Simulation summary

Task: estimate the r2SCAN on r2SCAN+rVV10 geometries result for a C atom (bonded to 2 H, C and Al; one of 3 alike) of intact adsorbed AlEt3 on hydroxylated α-quartz SiO₂(0001) (9.7 geminal OH/nm²) (coverage = 0.70/nm2).
Answer: Bader charge of C (ground state) -0.59 e, Bader charge of C (with the core hole, counting its charge) -1.31 e, adsorbate's gain of Bader electrons with the core hole (which overstates the charge transfer) 0.07 and range of the initial-state C 1s shifts over the like atoms (highest less lowest) 0.44 eV

Task: estimate the r2SCAN on r2SCAN+rVV10 geometries result for a C atom (bonded to 3 H and N; 5.1 Å above the adsorbate-free surface's top heavy atom; one of 4 alike) of intact adsorbed Sn(NMe2)4 on pristine molybdenum (110) substrate (coverage = 0.89/nm2) (remark: at best metastable, as a reacted form is lower).
Answer: Bader charge of C (ground state) 0.41 e

Q: What does r2SCAN on r2SCAN+rVV10 geometries give for a C atom (bonded to 3 H and C) of intact adsorbed EtSH on pristine tungsten (110) substrate (coverage = 0.88/nm2) (remark: at best metastable, as a reacted form is lower; a charge-transfer final state, so the main line may lie higher)?
A: The Bader charge of C (with the core hole, counting its charge) is -1.11 e and the adsorbate's gain of Bader electrons with the core hole (which overstates the charge transfer) is 0.48.

Task: estimate the r2SCAN on r2SCAN+rVV10 geometries result for a C atom (in C2H6N; bonded to 3 H and N; one of 2 alike) of the adsorbed product of the step Ge-H* + SiMe3(NMe2) → Ge-NMe2* + SiHMe3 on H-terminated Ge(100)-(2×1) (one H per dimer atom) (coverage = 0.78/nm2) (remark: the product may have lower forms).
Answer: Bader charge of C (ground state) 0.31 e, Bader charge of C (with the core hole, counting its charge) -0.78 e and adsorbate's gain of Bader electrons with the core hole (which overstates the charge transfer) 0.23

Task: estimate the r2SCAN on r2SCAN+rVV10 geometries result for a C atom (bonded to 3 H and C; C-C 1.53 Å) of intact adsorbed Ru(EtCp)2 on pristine iridium (111) substrate (coverage = 0.98/nm2) (remark: partly dissociated, with a bond stretched by over 18%; at best metastable, as a reacted form is lower; the hole is probably overscreened in this small cell; a charge-transfer final state, so the main line may lie higher).
Answer: Bader charge of C (with the core hole, counting its charge) -1.13 e and adsorbate's gain of Bader electrons with the core hole (which overstates the charge transfer) 0.53

Task: estimate the r2SCAN on r2SCAN+rVV10 geometries result for a C atom (bonded to 2 O and C) of intact adsorbed acetic acid on hydroxylated (1̄11) face of monoclinic-phase ZrO₂ bearing 4.5 bridging OH groups per square nanometer (coverage = 0.75/nm2) (remark: at best metastable, as a reacted form is lower; a bond of the surface opens).
Answer: Bader charge of C (ground state) 1.63 e

Q: What does r2SCAN on r2SCAN+rVV10 geometries give for a C atom (bonded to 2 H, C and S) of intact adsorbed EtSH on pristine CoSi₂(111) terminated by a complete Si–Co–Si triple layer (coverage = 0.91/nm2)?
A: The Bader charge of C (ground state) is -0.14 e, the Bader charge of C (with the core hole, counting its charge) is -1.08 e and the adsorbate's gain of Bader electrons with the core hole (which overstates the charge transfer) is 0.57.

Task: estimate the r2SCAN on r2SCAN+rVV10 geometries result for a C atom (in C2H6Ga; bonded to 3 H and Ga; one of 2 alike) of reacted GaMe3 (split into C2H6Ga (on Al) and CH3 (on Al)) on bare Al(111) (coverage 0.91 per nm²) (remark: other products may be lower).
Answer: Bader charge of C (ground state) -0.40 e, Bader charge of C (with the core hole, counting its charge) -1.20 e and adsorbate's gain of Bader electrons with the core hole (which overstates the charge transfer) 0.70

Task: estimate the r2SCAN on r2SCAN+rVV10 geometries result for a C atom (bonded to 2 H, C and S) of intact adsorbed EtSH on pristine TiN(100) (coverage = 0.86/nm2) (remark: the hole is probably overscreened in this small cell).
Answer: Bader charge of C (with the core hole, counting its charge) -1.07 e and adsorbate's gain of Bader electrons with the core hole (which overstates the charge transfer) 0.82

Task: estimate the r2SCAN on r2SCAN+rVV10 geometries result for a C atom (bonded to 3 H and C) of intact adsorbed BuNH2 on Ru(0001)-(2×2) with 0.25 ML of O in hcp sites (coverage = 0.99/nm2).
Answer: Bader charge of C (ground state) 0.01 e

Q: What does r2SCAN on r2SCAN+rVV10 geometries give for a C atom (in CH3; bonded to 3 H, and to Si of the surface) of reacted GaMe3 (split into C2H6Ga (on Si) and CH3 (on Si)) on F-terminated Si(100)-(2×1) (one F per dimer atom) (coverage = 0.85/nm2) (remark: other products may be lower)?
A: The Bader charge of C (ground state) is -0.58 e, the Bader charge of C (with the core hole, counting its charge) is -1.41 e and the adsorbate's gain of Bader electrons with the core hole (which overstates the charge transfer) is 0.24.

Task: estimate the r2SCAN on r2SCAN+rVV10 geometries result for a C atom (bonded to 3 H and O) of gaseous methoxo(methyl)bis(methylcyclopentadienyl)hafnium (Hf(MeCp)2Me(OMe)) (molecule in isolation).
Answer: Bader charge of C (ground state) 0.57 e and Bader charge of C (with the core hole, counting its charge) -0.53 e

Q: What does r2SCAN on r2SCAN+rVV10 geometries give for a C atom (in C2H6N; bonded to 3 H and N; one of 2 alike) of the adsorbed product of the step HfCp(NMe2)3 → Hf(C5H5)(NMe2)2* + NMe2* on bare monoclinic HfO2(-111) (coverage 0.76 per nm²) (remark: the product may have lower forms)?
A: The Bader charge of C (ground state) is 0.36 e, the Bader charge of C (with the core hole, counting its charge) is -0.74 e, the adsorbate's gain of Bader electrons with the core hole (which overstates the charge transfer) is 0.20 and the range of the initial-state C 1s shifts over the like atoms (highest less lowest) is 0.28 eV.

Q: What does r2SCAN on r2SCAN+rVV10 geometries give for a C atom (in C4FeO4; bonded to O and Fe, and to Cu of the surface; one of 2 alike) of reacted Fe(CO)5 (split into C4FeO4 (on Cu) and CO (on Cu)) on pristine copper (111) substrate (coverage = 1.14/nm2) (remark: other products may be lower)?
A: The Bader charge of C (ground state) is 0.79 e, the Bader charge of C (with the core hole, counting its charge) is 0.10 e and the adsorbate's gain of Bader electrons with the core hole (which overstates the charge transfer) is 0.94.

Task: estimate the r2SCAN on r2SCAN+rVV10 geometries result for a C atom (in C10H10Ru; bonded to 2 C and Ru, and to Si of the surface) of reacted RuCp2 (rearranged) on pristine NiSi(010) in the Pnma setting with b as the smallest lattice parameter (coverage = 0.89/nm2) (remark: the thin slab distorts; the surface is metastable, as it has a lower form; other products may be lower).
Answer: Bader charge of C (ground state) -0.67 e, Bader charge of C (with the core hole, counting its charge) -1.39 e and adsorbate's gain of Bader electrons with the core hole (which overstates the charge transfer) 0.72

Task: estimate the r2SCAN on r2SCAN+rVV10 geometries result for a C atom (bonded to O and 2 C; one of 6 alike) of gaseous tris(acetylacetonato)iridium (Ir(acac)3) (molecule in isolation).
Answer: Bader charge of C (ground state) 0.73 e and Bader charge of C (with the core hole, counting its charge) -0.40 e